Computed values

formula, symmetry, case, method, remark, result
Ca-Zn-Ga-Al compound CaZn2GaAl, No. 44, -, r2SCAN+rVV10, -, mean density of states in a window of roughly ±0.2 eV centred on E_F 0.338 states/eV per atom
Ba2PtGa, R3m, "neutral Pt vacancy, 28-atom cell", DFT (r2SCAN), -, average outward relaxation of the first-neighbor shell around the defect 0.178 Å; maximum atomic displacement in the host lattice 0.180 Å
magnesium gallium telluride (MgGa2Te4), No. 121, "(101) slab, 5.4 Å thick", DFT (r2SCAN), -, VBM depth below vacuum 5.7 eV
L10 VIr, No. 123, "(101) slab, 4.4 Å thick", r2SCAN+D3(BJ)-ATM, -, work function 4.7 eV
Pd-Ni-Au-In compound PdNiAuIn2, No. 156, "neutral point defect Au_Ni (next to 1 Au, 7 In and 3 Ni), 30 atoms/cell", DFT (r2SCAN), -, mean density of states in a window of roughly ±0.4 eV centred on E_F 0.414 states/eV per atom
mercury zinc telluride (HgZn5Te6), No. 156, "neutral point defect Zn_Te (site 3 of 6), 36 atoms/cell", DFT (r2SCAN), -, average outward relaxation of the first-neighbor shell around the defect -0.088 Å; maximum atomic displacement in the host lattice 0.095 Å
Ba-Ca-Sn compound BaCaSn, No. 62, "(001) slab, 14.3 Å thick", DFT (PBEsol), -, electron affinity (EA) 2.1 eV
In3B2P2As3, No. 8, "point defect Si_As (next to 1 B), 1-in-9 replacement", DFT (r2SCAN), -, mean density of states in a window of roughly ±0.4 eV centred on E_F 0.083 states/eV per atom
Ca-Zn-Al-Sn compound CaZn2AlSn, No. 22, -, DFT (LDA), doubtful, mean density of states in a window of roughly ±0.4 eV centred on E_F 0.253 states/eV per atom
β-TaNO, -, "(110) slab, 10.5 Å thick", hybrid DFT (HSE06), -, electron affinity (EA) 3.1 eV
Sr3HfFeRuO9, No. 156, -, DFT (PBEsol), -, magnetization M 0.3 μB/atom
Ti2Ir2NiCuAl2, No. 115, "neutral point defect Ti_Cu, 32 atoms/cell", DFT (r2SCAN), doubtful, mean density of states in a window of roughly ±0.4 eV centred on E_F 0.646 states/eV per atom; total magnetic moment per cell 3.429 Bohr magnetons; highest spin magnetic moment among all atomic sites 1.124 Bohr magnetons
In5Al2P4Sb3, Cm, "neutral Al interstitial, 42-atom cell, from the pure elements", hybrid DFT (HSE06), doubtful: it includes the strain energy of another functional's geometry, energy of formation 2.5 eV
lithium nickel oxide (Li2NiO3), No. 12, "(010) slab, 4.2 Å thick", EV93, -, work function 4.7 eV
HfZr6N7, I4/mmm, -, DFT (r2SCAN), -, mean density of states in a window of roughly ±0.4 eV centred on E_F 0.314 states/eV per atom
Ti-Bi compound TiBi4, No. 15, "point defect Hf_Ti, 1-in-6 replacement", DFT (PBEsol), -, mean density of states in a window of roughly ±0.4 eV centred on E_F 0.767 states/eV per atom
PtPdTe2Se2, No. 14, -, DFT (r2SCAN), -, cell volume per atom 22 Å^3/atom
Ga4Al4N7P, No. 8, "neutral point defect V_N (site 2 of 7), 32-atom cell, chemical potentials of the pure elements", DFT (r2SCAN), -, energy of formation 4.4 eV
AgH2SO5, No. 2, "neutral point defect V_H (site 1 of 2), 36 atoms/cell", DFT (r2SCAN), -, average outward relaxation of the first-neighbor shell around the defect 0.083 Å; maximum atomic displacement in the host lattice 0.252 Å
Ca2Pt3AlSi4, C222, "Pd substituting for Pt (4-fold site), 1 in 9", SG4, -, mean density of states in a window of roughly ±0.4 eV centred on E_F 0.352 states/eV per atom
Li-In compound Li3In2, No. 166, "(10-11) slab, 3.9 Å thick", AM05, -, E_surf 0.8 J m⁻²
Rb3NbSe3Te, Cmc21, -, hybrid DFT (HSE06), -, E_f -1.2 eV/atom
Fe5Si3, Im-3m, "Mn substituting for Fe (next to 8 Fe), 20% Mn", WC, -, mean density of states in a window of roughly ±0.4 eV centred on E_F 0.441 states/eV per atom; electron spin polarization in an energy window around E_F 66.38 %; total magnetic moment per cell 3 Bohr magnetons; highest spin magnetic moment among all atomic sites 2.428 Bohr magnetons
barium selenide (Ba2Se3), No. 2, "(010) slab, 14.7 Å thick", TASK, -, VBM depth below vacuum 3.4 eV